Computed values

With r²SCAN+rVV10, we obtain for TlAg3ZrTe4 [P-43m] an electron density-of-states effective mass of 1.8 m_e, an electron effective density of states (Nc) at room temperature of 6e+19 cm^-3, an energy separation to the next conduction band of 0.41 eV, a mh of 0.71 m_e, an effective hole mass for density of states calculations of 2.1 m_e and a Nv at room temperature of 7.7e+19 cm^-3.